Ti segregated to the (21-31) twin boundary of hcp Ru, most stable site, solute coverage of 1 atom per 0.93 nm² by DFT (r2SCAN) => shortest Ti-Ru distance from the solute 2.49 angstrom, net Bader charge of the Ti solute 1.46 e, Voronoi cell volume of the Ti solute 16.2 Å^3